Computed values

crystal; case; theory; remark; result
the transition state of the gas-phase protolysis GeH3I + HI → GeH2I2 + H2; singlet path; ωB97X-D3(BJ); -; "H-H distance (forming bond) 0.88 Å; H-H Mayer bond order (forming bond) 0.51"
bixbyite yttrium(III) oxide; (O_i–O_i) defect complex, charge +1, spin 1/2, about C1 symmetry; PBEsol on HSE06 geometries; -; "net spin on all the O atoms 1.00 electrons; net spin on all the Y atoms 0.00 electrons"
wurtzite CdSe (P63mc) with I on 1.39% of the Se sites (2.4×10²⁰ cm⁻³); periodic array of neutral dopants, at the undoped r2SCAN+rVV10 lattice; r2SCAN; the same calculation in HSE06 missed its lab check; change from spin-orbit coupling in the optical effective mass (undoped host with as many electrons in rigid bands) 0.0 %
Si0.5Ge0.5(100) with OH bonded to each dimer's Si and H bonded to its Ge, alternating from side to side along the dimer row; band of the antisymmetric C-H stretch of CH3 bonded to Si (6 modes per cell) at the reacting site after the step O-H* + SiMe3(NMe2) → O-SiMe3* + HNMe2, 1.2 nm² cell; rev-vdW-DF2; "not checked against measurements; one random arrangement of the alloy; the product may have lower forms"; infrared intensity (per cell, field normal to the surface) 11 km/mol
dissociation of adsorbed CH3CH(CH3)NC(CH)NCH(CH3)CH3 into adsorbed CH3CH(CH3)NC(C)NCH(CH3)CH3 and H on the Co/Si-terminated CoSi2(110) surface; -; harmonic transition-state theory on RPBE//rev-vdW-DF2; -; "log10 of the forward rate constant in s⁻¹ (200 °C) 9.5; log10 of the forward rate constant in s⁻¹ (300 °C) 10.2; log10 of the forward rate constant in s⁻¹ (400 °C) 10.7; log10 of the backward rate constant in s⁻¹ (300 °C, per site at unit coverages) 9.3"
orthorhombic (Pca2_1) Hf0.5Zr0.5O2(001) ferroelectric capacitor with Ti-terminated TiN(111) electrodes at zero bias; 8 cation planes thick, ordered alloy, rock-salt TiN strained to fit the film, abrupt single-domain model, polarization counted from cubic fluorite, with 1/6 O added for each outermost cation at its top interface, polarized toward the top interface; LDA on r²SCAN+rVV10 geometries; "the same calculation in HSE06 missed its lab check; sensitive to spin"; "electron barrier (interface that the polarization points away from) 0.77 eV; electron barrier (interface that the polarization points toward) 0.60 eV"
hexagonal gallium(III) nitride; (Cd_Ga–In_Ga) defect complex, charge 0, spin 1/2, about Cs symmetry, nucleus: Ga with 4 N at 1.89 to 1.95 Å, 3.91 Å from the atom with the most spin, mean of 2 alike; r²SCAN on HSE06 geometries; "the isotropic part lacks core polarization; in a test radical the isotropic part was over 25% off the all-electron value"; "isotropic ⁶⁹Ga hyperfine coupling a -32.9 MHz; axial ⁶⁹Ga hyperfine coupling b (A∥ = a + 2b) -0.85 MHz"
Si(100)-(2×1), with one H on each dimer atom; "band of the Si-H stretch of SiH bonded to three Si (the lower in wavenumber of 2 such; one mode per cell) at the reacting site after the step Si-H* + Hf(NEt2)4 → Si-Hf(NEt2)3* + HNEt2, 1.2 nm² cell"; rev-vdW-DF2; "not checked against measurements; the product may have lower forms"; infrared intensity (per cell, field normal to the surface) 13 km/mol
amorphous InGaZnO4 surface with OH at an areal density of 6.9 nm⁻²; "Mo atom (in F4Mo; bonded to 4 F, and to 2 O of the surface) of the adsorbed product of the step O-H* + O-MoF5* → (O)2MoF4* + HF (earlier: MoF6 binds at O-H and loses F as HF), coverage 0.86 per nm²"; r²SCAN ΔSCF on r²SCAN+rVV10 geometries; "not checked against measurements; one small patch, and a learned potential made the glass; the surface is metastable, as it has a lower form; the product may have lower forms; less sure for a transition metal in a compound"; initial-state part of the Mo 3d5/2 shift (relative to Mo bonded to 6 F in gaseous MoF6) -2.84 eV
a single Sn adatom at a B step (with a triangular microfacet) of Au(111); -; PBEsol; the same calculation in r2SCAN+rVV10 missed its lab check on metal adatoms; adsorption energy at the step's foot, from the free atom (negative if bound) -4.622 eV
amorphous gallium zinc oxide with an atomic Ga:Zn ratio of 1:2; "H atom (of a hydroxyl; nearest O at 1.025 and 1.52 Å; its O has Ga at 1.92 Å (which has 4 O), Zn at 2.01 Å (4 O), Zn at 2.28 Å (5 O)) at interstitial H (charge +1; as a hydroxyl; nearest metals Ga at 2.2 Å, Ga at 2.4 Å, Zn at 2.5 Å, Zn at 2.7 Å and Zn at 2.9 Å)"; HSE06 on r²SCAN geometries; "such values missed their lab check, which had only other elements; a learned potential made the glass"; "quadrupole coupling C_Q of ²H 0.143 MHz; field-gradient asymmetry η 0.17"
4H-silicon carbide; (Mg_Si–Si_C) defect complex, 4H polytype, charge +3, spin 1/2, on the quasi-cubic site of C and the quasi-cubic site of Si, about Cs symmetry; HSE06; -; "net spin on all the C atoms 0.27 electrons; net spin on all the Mg atoms 0.14 electrons; net spin on all the Si atoms 0.59 electrons"
amorphous HfO2 with 6.7 F per nm²; "C atom (bonded to 3 C and Ru; one of 2 alike) of intact adsorbed Ru(EtCp)2, coverage 0.84 per nm²"; r²SCAN ΔSCF on r²SCAN+rVV10 geometries; "not checked against measurements; one small patch, and a learned potential made the glass; the surface is metastable, as it has a lower form"; "core-level C 1s binding-energy shift (relative to C bonded to 3 C and Ru in gaseous Ru(EtCp)2) 0.27 eV; initial-state part of the C 1s shift (relative to C bonded to 3 C and Ru in gaseous Ru(EtCp)2) 1.10 eV; final-state (screening) part of the C 1s shift (relative to C bonded to 3 C and Ru in gaseous Ru(EtCp)2) -0.83 eV"
Sc diffusion along the (10-11)[1-210] symmetric tilt grain boundary in hcp Ru; -; PBEsol; the same calculation in r2SCAN missed its lab check; "energy of the substitutional Sc above the most stable state of Sc there 0.00 eV; energy of the pair of substitutional Sc and a vacancy on Ru sites above the most stable state of Sc there 1.72 eV"
amorphous In-Zn oxide (In:Zn = 1:1); "O atom (of a hydroxyl; neighbours Zn at 1.99 Å (which has 4 O), Zn at 2.02 Å (5 O), Zn at 2.08 Å (4 O); H at 0.985 Å; 0.99 Å from the defect) at interstitial H (charge -1; as a hydroxyl; nearest metals In at 2.2 Å, Zn at 2.3 Å, Zn at 2.3 Å, Zn at 2.5 Å and Zn at 2.8 Å)"; r2SCAN; "such values missed their lab check; a learned potential made the glass; it may ionize in a larger cell; metals trap two of the electrons, and in HSE06 such forms are almost never as stable as charge +1"; "quadrupole coupling C_Q of ¹⁷O -5.20 MHz; field-gradient asymmetry η 0.29"
amorphous Ta2O5 with an areal OH density of 4.7 groups/nm²; "reaction O-AlMe(OiPr)* + H2O → O-Al(OH)(OiPr)* + CH4 (co-reactant's ligand exchange; following O-H* + AlMe2(OiPr) → O-AlMe(OiPr)* + CH4; the grafted Al is bonded to one O and one OH of the surface), 1.27 nm² cell"; rev-vdW-DF2//r²SCAN+rVV10; "r2SCAN+rVV10 missed its lab check on barriers; one patch of a glass that a learned potential made"; "activation barrier (from the adsorbed state) 0.96 eV; transition-state energy (relative to the separated reactants) 0.26 eV; reverse barrier (from an intermediate) 1.82 eV"